Calculations on interstitial H in the Al2O3/Si(001) interface region (0.2 Å into the Si from interface 2, the lower (001) face of Si against Al2O3, bonded to 1 O at charge +1, bonded to 1 Si at charge -1) with DFT-HSE06 (remark: one site in one model; one charge is only metastable; not converged with the cell's size; its depth differs with its charge; this method missed its lab check) yield a transition level above valence band of Si (+1/0) of 1.16 eV, a transition level below conduction band of Si (+1/0) of -0.04 eV, a transition level above valence band of amorphous Al2O3 (+1/0) of 4.59 eV and a transition level below conduction band of amorphous Al2O3 (+1/0) of 0.85 eV.

Calculations on O on Te's site in free-standing monolayer 2H-MoTe2 with dielectric-dependent range-separated hybrid r²SCAN yield a most stable charge with Fermi level in mid gap of 0.00 e, a highest stable charge of 0.00 e and a lowest stable charge of -1 e.